DFT results

crystal & symmetry & system & theory & remark & result \\
\hline
Sc₄S₃O₅ & Cm, monoclinic & - & PBEsol & - & volume 16 Å³/atom \\
intermetallic Rh₃Ga₂Al & P4/mmm, tetragonal & in the Co₃Ga₂Al lattice & r²SCAN & - & lowest optical phonon at the zone centre (negative if imaginary) 139.1 cm⁻¹ \\
ordered Pd₄Te₀.₅S₀.₅ & P4̄, tetragonal & biaxial ε∥ = -1.6%, (001) plane & HSE12s & - & theoretical band gap 0.0 eV \\
TiRhNi2 & I4/mmm & - & r²SCAN & without LO-TO splitting & highest zone-center phonon frequency 261 cm-1 \\
CaBi₂ZrO₆ (calcium bismuth zirconium oxide) & R3, rhombohedral & P = 6 GPa & r²SCAN & - & change in volume -6.503 % \\
TlZnRhI₆ (thallium zinc rhodium iodide) & P312, trigonal & - & revPBE0 & - & bulk modulus 13 GPa \\
Ir2CoNi & I-4m2 & - & PET-OMat-S (machine-learned potential) & - & volume 13 Å³/atom \\
Sc₆AlGaN₂ (scandium aluminum gallium nitride) & Fm3̄m, cubic & - & rSCAN & - & density of states within about 0.4 eV of the Fermi level 0.433 states/eV per atom \\
La₂Fe₂MnRhSi₄ & C222, orthorhombic & - & PBEsol & - & density 6.743 g/cm³; mean distance to the nearest neighbour 2.456 Å; lattice constant a 5.721 Å; lattice constant b 9.910 Å; lattice constant c 5.732 Å; mean distance from Rh to its 4 nearest neighbours 2.350 Å \\
Ga₂SeI₄ & I4/mmm, tetragonal & - & LDA & - & formation energy -0.4 eV/atom \\
Ge₅SSe₃Te & R3m, rhombohedral & P = 1.5 GPa & HSE06 & - & volume 23 Å³/atom \\
CsRbAu₂Br₂F₄ & Cm, monoclinic & in the CsRbAu₂Cl₂F₄ lattice & HSEsol & - & theoretical smallest direct gap 2.185 eV \\
intermetallic Pd₂Ni₄ZnCd₅ & I4/mmm, tetragonal & - & optB88-vdW & - & density of states within about 0.4 eV of the Fermi level 0.454 states/eV per atom \\
α′-Ag3In & Pm-3m & -0.5% uniaxial strain along [111] & HISS & doubtful: the k-mesh, or the interpolation on it, may be too coarse & lowest optical phonon at the zone centre (negative if imaginary) 95.44 cm⁻¹ \\
MoN₂ (molybdenum nitride) & P6₃/mmc, hexagonal & +0.8% strain applied along the [11̄00] axis & r²SCAN & - & volume 10 Å³/atom \\
VGaF₆ (vanadium gallium fluoride) & R3̄, rhombohedral & biaxial ε∥ = +0.75%, (0001) plane & PBEsol & without LO-TO splitting & highest zone-center phonon frequency 629 cm-1 \\
Ta₂PdSi₂ (tantalum palladium silicide) & Immm, orthorhombic & - & BEEF-vdW & - & density of states within about 0.4 eV of the Fermi level 0.326 states/eV per atom \\
MoNi3 & Pmmn & - & HSE06 & - & theoretical band gap 0.0 eV \\
intermetallic Nb₃Ru & P4/mmm, tetragonal & - & r²SCAN & - & density 9.361 g/cm³; mean distance to the nearest neighbour 2.787 Å; lattice constant a 3.221 Å; lattice constant c 6.495 Å; mean distance from the Nb site to its first shell of neighbours 2.946 Å \\
TiPtSi (titanium platinum silicide) & P6₃mc, hexagonal & in the TiCoSi lattice & r²SCAN & - & resistivity from phonons at 300 K (in the basal plane) 32.12 μΩ cm; resistivity from phonons at 300 K (along c) 53.27 μΩ cm; electron-phonon coupling constant λ 0.302; electrons' mean free path at 300 K 10.07 nm \\
B2 CoAl & Pm-3m & +1.2% shear strain between [110] and [001] & PET-MAD-S 1.6 (machine-learned potential) & - & lowest optical phonon at the zone centre (negative if imaginary) 346.2 cm⁻¹ \\
Co₄Ga₃Ge (cobalt gallium germanide) & P4/mmm, tetragonal & +1% strain applied along the [110] axis & PET-OMat-S (machine-learned potential) & - & energy relative to the unstrained cell 0.428 meV/atom; uniaxial stress, positive in tension 1.192 GPa \\
Cs₂Ag₂TiTe₄ (cesium silver titanium telluride) & C222, orthorhombic & - & HSE06 & doubtful: it includes the strain energy of another functional's geometry & formation energy -0.9 eV/atom \\
intermetallic Ta₂NiAu & P4mm, tetragonal & - & r²SCAN & - & resistivity times mean free path, ρλ (in the basal plane) 13.35 10⁻¹⁶ Ω m²; resistivity times mean free path, ρλ (along c) 27.30 10⁻¹⁶ Ω m² \\
Ga2AlAsSb2 & I-4m2 & - & HSE06 & - & volume 22 Å³/atom \\
Nb₄CuGaC₂ (niobium copper gallium carbide) & P6̄m2, hexagonal & - & r²SCAN & - & density of states within about 0.2 eV of the Fermi level 0.396 states/eV per atom \\
Tl2TeS4 & I4/m & - & PET-OMAD-S (machine-learned potential) & - & elastic constant C11 31.20 GPa; elastic constant C12 -8.12 GPa; elastic constant C13 -6.41 GPa; elastic constant C33 34.30 GPa; elastic constant C44 -88.40 GPa; highest zone-centre vibration of the computed cell 317.2 cm⁻¹ \\
La₃O₄Br & P4/mmm, tetragonal & - & r²SCAN & - & density 5.795 g/cm³; mean distance to the nearest neighbour 2.498 Å; lattice constant a 4.106 Å; lattice constant c 9.526 Å; mean distance from the Br site to its 20 nearest neighbours 3.838 Å \\
Zn₂InPN₄ & I4̄, tetragonal & - & PBEsol & - & static dielectric constant 11 \\
Mo₂S₂SeTe & Cm, monoclinic & biaxial ε∥ = +1%, (100) plane & r2SCAN+D3(BJ) & without LO-TO splitting & highest zone-center phonon frequency 427 cm-1 \\
LiAg₃TiSe₄ (lithium silver titanium selenide) & P4̄3m, cubic & - & SevenNet-0+D3(BJ) (machine-learned potential) & - & volume 25 Å³/atom \\
Ba₃WO₆ (barium tungsten oxide) & C2/m, monoclinic & - & AM05 & - & hole mass (harmonic mean over directions) 1.893 m_e \\